At the HSE06 ΔSCF on r2SCAN geometries level, an O atom (neighbours Ga at 1.83 Å (which has 4 O), In at 2.10 Å (5 O), In at 2.30 Å (5 O)) in amorphous InGaZnO4 (cooled at 270 K/ps) (defect-free, quenched sample 3) (remark: not checked against measurements; a learned potential made the glass) shows an O 1s BE shift vs. mean O BE of the defect-free film of -0.16 eV.

According to HSE06 ΔSCF on r2SCAN+rVV10 geometries, an O atom (in C7H6O; bonded to C, and to Si of the surface) of reacted benzaldehyde (turned into C8H9O (with CH3 from the slab, on Si)) on α-cristobalite SiO$_2$ (101) with a trimethylsiloxy grafting density of 2.4 nm⁻² and a surface OH density of 2.4 nm⁻² (surface coverage 0.61 nm⁻²) (remark: not checked against measurements; one of several forms of this termination; other products may be lower) has a core-level O 1s binding-energy shift (relative to O bonded to C in gaseous benzaldehyde) of -0.89 eV.